Computed values

Q: What does scalar-relativistic ωB97M-V give for an isolated pair of neutral Ne and Cd atoms (lowest electronic state found, relative to the separate atoms) (remark: not checked against measurements)?
A: The two-body interaction energy at 0.5 Å separation is 955.1 eV, the two-body interaction energy at 0.6 Å separation is 537.8 eV, the two-body interaction energy at 0.7 Å separation is 321.1 eV, the two-body interaction energy at 0.8 Å separation is 200.9 eV, the two-body interaction energy at 0.9 Å separation is 130.3 eV and the two-body interaction energy at 1 Å separation is 86.26 eV.

Task: estimate the scalar-relativistic CCSD(T) result for a two-atom system of uncharged F and Cl in free space (lowest electronic state found, relative to the separate atoms) (remark: not checked against measurements).
Answer: two-body interaction energy at 1.4 Å separation -1.444 eV and two-body interaction energy at 1.5 Å separation -2.316 eV

Task: estimate the scalar-relativistic LDA result for a two-atom system of uncharged N and Pb in free space (lowest electronic state found, relative to the separate atoms) (remark: not checked against measurements).
Answer: two-body interaction energy at 0.2 Å separation 9035.7 eV, two-body interaction energy at 0.25 Å separation 5624.4 eV, two-body interaction energy at 0.3 Å separation 3661.2 eV, two-body interaction energy at 0.35 Å separation 2471.4 eV, two-body interaction energy at 0.4 Å separation 1732.8 eV and two-body interaction energy at 0.45 Å separation 1251.1 eV

Task: estimate the scalar-relativistic PBE0 result for a two-atom system of uncharged La and Lu in free space (lowest electronic state found, relative to the separate atoms) (remark: not checked against measurements).
Answer: two-body interaction energy at 0.9 Å separation 462.9 eV, two-body interaction energy at 1 Å separation 293.2 eV, two-body interaction energy at 1.1 Å separation 188.4 eV, two-body interaction energy at 1.2 Å separation 123.4 eV, two-body interaction energy at 1.3 Å separation 81.37 eV and two-body interaction energy at 1.4 Å separation 53.60 eV

Task: estimate the scalar-relativistic LDA result for an isolated pair of neutral Ni and Sn atoms (lowest electronic state found, relative to the separate atoms) (remark: not checked against measurements).
Answer: two-body interaction energy at 0.3 Å separation 8707.9 eV, two-body interaction energy at 0.35 Å separation 5855.5 eV, two-body interaction energy at 0.4 Å separation 4079.7 eV, two-body interaction energy at 0.45 Å separation 2940.5 eV, two-body interaction energy at 0.5 Å separation 2105.9 eV and two-body interaction energy at 0.6 Å separation 1113.0 eV

Task: estimate the scalar-relativistic MP2 result for a two-atom system of uncharged Ga and In in free space (lowest electronic state found, relative to the separate atoms) (remark: not checked against measurements).
Answer: two-body interaction energy at 1.4 Å separation 27.25 eV, two-body interaction energy at 1.5 Å separation 17.43 eV, two-body interaction energy at 1.6 Å separation 11.06 eV, two-body interaction energy at 1.8 Å separation 3.920 eV, two-body interaction energy at 2 Å separation 0.737 eV and two-body interaction energy at 2.2 Å separation -0.634 eV

Q: What does scalar-relativistic ωB97M-V give for a two-atom system of uncharged Y and Pt in free space (lowest electronic state found, relative to the separate atoms) (remark: not checked against measurements; lacks spin-orbit coupling, which matters here)?
A: The two-body interaction energy at 1.1 Å separation is 145.9 eV, the two-body interaction energy at 1.2 Å separation is 89.81 eV, the two-body interaction energy at 1.3 Å separation is 54.85 eV, the two-body interaction energy at 1.4 Å separation is 32.69 eV, the two-body interaction energy at 1.5 Å separation is 18.56 eV and the two-body interaction energy at 1.6 Å separation is 9.592 eV.

Task: estimate the scalar-relativistic ωB97M-V result for a two-atom system of uncharged P and Sc in free space (lowest electronic state found, relative to the separate atoms) (remark: not checked against measurements).
Answer: two-body interaction energy at 1.6 Å separation 3.897 eV, two-body interaction energy at 1.8 Å separation -0.413 eV and two-body interaction energy at 2 Å separation -2.104 eV